Calculated properties

crystal & space group & theory & m_h* (harmonic average over directions) [m_e] \\
\hline
SnHfC₂ & P3m1, no. 156 & DFT-PBE & 0.378 \\